First-principles data

vertical HfS2/PtTe2 heterostructure of monolayers
functional: r2SCAN+rVV10 with HSE06 band edges
remark: unreliable, as it has next to no gap
barrier height for electrons going from PtTe2 to HfS2: -0.712 eV

PtSeS on PdSe2
functional: r2SCAN+rVV10 with HSE06 band edges
barrier height for electrons going from PdSe2 to PtSeS: -0.726 eV